{"compound": "(Al, Ta) co-doped SrZrO3 perovskite (1 Al and 1 Ta on Zr sites per 8 f.u.)", "system": "most stable configuration found, fully relaxed, P-1 symmetry, pseudocubic a ≤ b ≤ c", "method": "DFT-PBEsol", "remark": "the same calculation in r2SCAN+rVV10 missed its lab check", "soft-mode frequency along the a axis [cm^-1]": 58, "soft phonon frequency for polarization along b [cm^-1]": 58, "soft-mode wavenumber along c [cm^-1]": 58, "proportion of the ionic dielectric response along a arising from the soft phonon": 0.21, "Δε_soft/ε_ion along b": 0.39, "c-axis soft-mode contribution normalized to the c-axis ionic dielectric constant": 0.29}
{"compound": "CHCHCHCHCH* formation from adsorbed cyclopentadienyl on Ir(100)", "method": "optB88-vdW//rev-vdW-DF2", "remark": "the same calculation in rev-vdW-DF2 missed its lab check", "E_TS − E_IS, with the adsorbed reactant as initial state [eV]": 0.99}
{"compound": "monoclinic Ga2O3", "system": "Cl-Li pair (Cl_O–Li_Ga), charge 0, spin 1/2, on the Ga site with 4 O at a mean 1.84 Å and the O site with 3 Ga at a mean 1.91 Å, about C1 symmetry, nucleus: Ga with 4 O at 1.83 to 1.86 Å, 3.22 Å from the atom with the most spin", "method": "r²SCAN on HSE06 geometries", "remark": "the sign means little, as η is near 1", "⁶⁹Ga quadrupole coupling constant [MHz]": 16.0}
{"compound": "Al3Sc", "space_group": "Pm-3m", "system": "randomly distributed substitutional W on Al sites, c = 5.8/100 per lattice site, or 8% relative to Al sites only, static ions, directional average", "method": "PBEsol + Kubo-Greenwood", "residual resistivity ρ_0 [uOhm cm]": 124, "concentration-normalised residual resistivity of the defects [μΩ cm per % of sites]": 21}
{"compound": "Si(111), with one H on each top Si atom, then modified (H replaced by I: 2.6 per nm²)", "system": "recoil ejection of SiI from the surface, kick along the outward normal to the group SiI as a whole, which has 3 Si-Si bonds to the surface and whose Si lies 2.48 Å below the highest atom, 1.15 nm² cell at 0 K, one trajectory after a recoil of 29.13 eV, the departing fragment being the kicked atoms with any ligands that hung on them, less any that have broken away", "method": "r²SCAN molecular dynamics", "E_⊥ of the departing fragment at 65.32 fs [eV]": 19.19}
{"compound": "α-cristobalite SiO2(101) with 2.4 OSiMe3 and 2.4 OH per nm²", "system": "C atom (in C5H5F3O2; bonded to 2 C and O) of reacted trifluoroacetylacetone (enol) (turned into C6H8F3O2 (with CH3 from the slab, on Si)), coverage 0.61 per nm²", "method": "r²SCAN ΔSCF on r²SCAN+rVV10 geometries", "remark": "its lab check passed, but had no case like this; one of several forms of this termination; other products may be lower", "C 1s core-level binding energy (CLBE, from the surface's pre-adsorption vacuum level, aligned to one measured peak) [eV]": 291.35}
{"compound": "amorphous In-Ga-Zn-O (In:Ga:Zn = 1:3:2)", "system": "O atom (bonded to 2 Ga and 2 Zn; to 1 Ga and 2 Zn without the defect; 3.21 Å from the defect) at an O vacancy (charge 0; the missing O was bonded to 2 Ga and 2 Zn; nearest metals Zn at 1.5 Å, Ga at 1.5 Å, Zn at 2.3 Å, Ga at 2.3 Å and Ga at 3.5 Å)", "method": "DFT-r2SCAN", "remark": "such values missed their lab check; a learned potential made the glass", "¹⁷O QCC (C_Q) [MHz]": -3.18, "asymmetry η_Q of the quadrupole coupling tensor": 0.67}
{"compound": "the third transition state in the aqueous cleavage of the Si-O bond of SiF3-OSi(OH)3 (a cluster model of SiO2) by F⁻", "system": "6 further explicit waters, etchant at 1 mol/L, associative path; at this point: H transfer", "method": "ωB97M-V/SMD//B3LYP-D4", "Wiberg bond index of the Si–O bond to the leaving group": 0.55, "partial charge on the central Si from IAO population analysis [e]": 1.96, "intrinsic atomic orbital (IAO) charge of the departing oxygen [e]": -1.04}
{"compound": "(10-10) surface of LaCl3", "system": "reaction La* + Cl* + iPrOH(g) → La(OiPr)* + HCl(g) at a top La atom (originally bonded to 8 Cl), 1.96 nm² surface cell", "method": "RPBE//r²SCAN+rVV10", "remark": "not checked against measurements", "reaction energy ΔE for taking up the ligand [eV]": 0.79}
{"compound": "sapphire (Al2O3)", "system": "Hg atom occupying an Al lattice site (Hg_Al), charge +2, spin 1/2, about C1 symmetry, nucleus: O with 4 Al at 1.86 to 1.98 Å, 2.53 Å from the atom with the most spin", "method": "PBEsol on HSE06 geometries", "¹⁷O isotropic hyperfine coupling constant [MHz]": -5.54, "axial component of the ¹⁷O hyperfine tensor, (A∥ − A_iso)/2 [MHz]": -9.38, "C_Q(¹⁷O) [MHz]": 1.63, "spin-up minus spin-down electron count in the atom's Voronoi cell [electrons]": 0.058}
{"compound": "gas-phase dissociative ionization e⁻ + InH2(NMe2) → InH2 + NMe2⁺ (rearranged) + 2 e⁻", "method": "PBE0-D3(BJ)//ωB97X-D3(BJ)", "remark": "not checked against measurements", "thermochemical threshold at 0 K [eV]": 8.45}
{"compound": "elementary step WF6* + Al* → WF5* + AlF* on W(110)", "method": "RPBE//rev-vdW-DF2", "remark": "this method puts whole depositions too far uphill; an adsorbed state has a lower form, perhaps behind a barrier", "ΔE_rxn (species adsorbed separately) [eV]": -2.55}
{"compound": "amorphous GaZnO_x (Ga/Zn = 1/1)", "system": "O atom (bonded to 2 Ga and 1 Zn at 1.84 to 2.00 Å), quenched structure 5, no defects", "method": "LAK on r²SCAN geometries", "remark": "such values missed their lab check; a learned potential made the glass", "¹⁷O QCC (C_Q) [MHz]": 4.01}
{"compound": "NiAl(110) bearing 1.1 Br per nm² on the terrace", "system": "etch step *Ni + *Br → NiBr(g) (the Ni is an adatom, and takes Br from the terrace), 0.92 nm² surface cell", "method": "r²SCAN+rVV10", "remark": "another form of the site takes a further ligand with no barrier; the open-shell product is less sure", "ZPE correction to ΔE_r to the separated products [eV]": -0.04}
{"compound": "amorphous InGaO_x (In/Ga = 1/5)", "system": "O atom (bonded to 3 Ga at 1.86 to 2.03 Å), quenched structure 8, no defects", "method": "LAK on r²SCAN geometries", "remark": "such values missed their lab check; a learned potential made the glass", "¹⁷O QCC (C_Q) [MHz]": 4.22}
{"compound": "gaseous SiCpCl2", "system": "name: dichloro(cyclopentadienyl)silicon", "method": "G0W0@ωB97X-D3(BJ)//ωB97X-D3(BJ)", "remark": "not checked against measurements", "vertical ionization energy from occupied level 7 (counted from the HOMO, degenerate levels as one) [eV]": 12.3, "vertical ionization energy from occupied level 8 (counted from the HOMO, degenerate levels as one) [eV]": 12.7, "vertical ionization energy from occupied level 9 (counted from the HOMO, degenerate levels as one) [eV]": 13.0, "vertical ionization energy from occupied level 10 (counted from the HOMO, degenerate levels as one) [eV]": 13.2, "vertical ionization energy from occupied level 11 (counted from the HOMO, degenerate levels as one) [eV]": 13.4, "vertical ionization energy from occupied level 12 (counted from the HOMO, degenerate levels as one) [eV]": 14.1}